{"formula": "post-perovskite calcium tin oxide", "case": "ε_[100] = +2%, uniaxial", "xc": "r2SCAN", "energy difference ΔE with respect to the unstrained lattice [meV/atom]": 5.062, "stress along the uniaxial loading direction (positive for tension) [GPa]": 6.583}
{"formula": "Sn3PbGe2Si2", "sg": "C2", "xc": "vdW-DF-C09", "remark": "doubtful: it includes the strain energy of another functional's geometry", "heat of formation [eV per atom]": 0.15}